* monolayer MoSe2 on a polar monolayer of α-In2Se3-type Ga2Se3, 2×2 on √3×√3 cells, rotated by 30°, the polar layer strained to fit, the polar layer's dipole away from MoSe2, which lies on its sixfold side: rev-vdW-DF2 with spin-orbit coupling (remark: not checked against measurements) MoSe2 VBM with respect to the vacuum level below the polar layer -4.415 eV, CB offset of MoSe2 measured from the polar layer's CB edge 1.053 eV, conduction band minimum of MoSe2 relative to the vacuum level below the polar layer -2.990 eV